First-principles data

Y4BS3 (Cmmm) by r²SCAN => θD from the mean sound velocity 445.2 K
mercury zinc telluride Hg3Zn2Te5 (Cm), Se-for-Te substitution (site 4 of 5), 1 out of 15 by SevenNet-0 (machine-learned potential) => energy of substitution -0.09 eV
hafnium vanadium carbide Hf2VC3 (I4/mmm) by PBEsol => N(E) within ~0.4 eV of EF 0.402 states/eV per atom
Ca5In2 (C2/c), Zn substituting for In, 1 in 8 by r2SCAN+SOC (remark: doubtful: it includes the strain energy of another functional's geometry) => energy of substitution 1.32 eV
Ti4WCo3 (P4/mmm), (110) surface, 4.3 Å film by r²SCAN => average nearest-neighbor distance 2.380 Å, extent of the slab's atomic coordinates along the surface normal 2.395 Å, closest atom–atom distance 2.346 Å
intermetallic PdSn (P63/mmc) by LDA => N(E) within ~0.2 eV of EF 0.479 states/eV per atom, average Fermi velocity 8.013 10⁵ m/s
actinium gallium fluoride AcGaF6 (R-3m), (11-20)-oriented surface, thickness t = 10.7 Å by HISS => theoretical direct gap Eg,dir 9.566 eV
tantalum iridium oxide TaIrO4 (C2/m), (100)-oriented surface, thickness t = 11.9 Å by HISS+SOC => theoretical bandgap energy 3.71 eV
Ba2SiS4 (P21/m), neutral Ba vacancy (11-fold site), 28-atom cell by AM05 (remark: doubtful: the moment doesn't fit the electron count, so bands are partly filled on this k-mesh) => net spin magnetization integrated over the cell 1.335 Bohr magnetons, largest local magnetic moment (spin contribution) 0.182 Bohr magnetons
ScHf2Si2 (P4/mbm), (100) surface, 10.5 Å film by r2SCAN+SOC => work function φ 3.70 eV
HgGeSb2 (I-42d), (110) surface, 6.7 Å film by LDA => N(E) within ~0.2 eV of EF 0.243 states/eV per atom
yttrium gallium selenide Y2Ga2Se (R-3m), (11-20)-oriented surface, thickness t = 6.1 Å by PBEsol => N(E) within ~0.2 eV of EF 0.684 states/eV per atom
intermetallic Ni2AuAgSn4 (C2/m) by r²SCAN => unit-cell parameter a 12.89 Å, b-axis length 4.107 Å, c-axis lattice parameter 7.123 Å, ρ 9.482 g/cm³, average nearest-neighbor distance 2.631 Å, conventional unit cell angle β 123.6 degrees
(110)-oriented intermetallic MgLa2Y surface (P4mm), thickness t = 5.2 Å by HISS => theoretical bandgap energy 0.00 eV
intermetallic FeCo5Ni2 (I4/mmm) by EAM (force field) => mean atomic volume 11.1 A^3/atom
tin iodide SnI2 (C2/m), S-for-I substitution (site 2 of 3), 1 out of 18 by optB88-vdW (remark: doubtful) => net spin magnetization integrated over the cell 0.087 Bohr magnetons, largest local magnetic moment (spin contribution) 0.013 Bohr magnetons
lanthanum palladium copper germanide La2PdCuGe2 (P-6m2), neutral Pd self-interstitial, periodic cell with 24 atoms by rev-vdW-DF2 => N(E) within ~0.4 eV of EF 0.585 states/eV per atom
SrAl2Po4 (I422) by r²SCAN => mean atomic volume 36.5 A^3/atom
hafnium zirconium titanium nitride HfZrTi4N6 (P3m1), neutral N vacancy (site 2 of 6), 48-atom cell, chemical potentials of the pure elements by PBEsol => formation enthalpy 3.07 eV
beta-Al2TiO5 (Cmcm), Sb-for-Ti substitution, 1 out of 6 by PBEsol => energy of substitution 6.84 eV
NiCuTe (F-43m) by OFR2 => theoretical bandgap energy 0.00 eV
scandium vanadium oxide ScVO4 (C2/c), Ge-for-vanadium substitution, 1 out of 4 by vdW-DF => net spin magnetization integrated over the cell 0.999 Bohr magnetons, largest local magnetic moment (spin contribution) 0.116 Bohr magnetons
Ca3Cu (P4/mmm), Sr substituting for Ca (12-fold site), 1 in 24 by HSE06 => N(E) within ~0.4 eV of EF 0.761 states/eV per atom
CaHfO3 (R-3), (0001) surface, 10.1 Å film by PBEsol => surface energy γ 0.90 J m-2
RbBrF2 (R-3m) by r2SCAN+D3(BJ) => conduction-band effective mass 1.14 m0
(11-20)-oriented Li2YO6I surface (R-3), thickness t = 10.3 Å by HSE06 => electron affinity χ 4.45 eV
SrRu2SiP (I4mm), (100) surface, 8.2 Å film by r2SCAN+D3(BJ)-ATM => work function φ 3.87 eV
CaLaIr4As4 (P4/mmm) by r²SCAN => mean atomic volume 19.4 A^3/atom
strontium nickel germanide SrNi3Ge2 (P63/mmc), (10-10)-oriented surface, thickness t = 6.9 Å by HISS (remark: doubtful: it includes the strain energy of another functional's geometry) => surface energy γ 1.64 J m-2
Mg3Au2Zn (P4/mmm), neutral Au vacancy, 24-atom cell by PBEsol => N(E) within ~0.4 eV of EF 0.294 states/eV per atom
lead hafnium oxide PbHfO3 (R-3), (11-20)-oriented surface, thickness t = 11.0 Å by PET-OMat-S (machine-learned potential) => surface energy γ 0.70 J m-2
Cs2GeSe3 (C2/m), Sb-for-Se substitution (site 1 of 3), 1 out of 18 by BEEF-vdW => net spin magnetization integrated over the cell 1 Bohr magnetons, largest local magnetic moment (spin contribution) 0.286 Bohr magnetons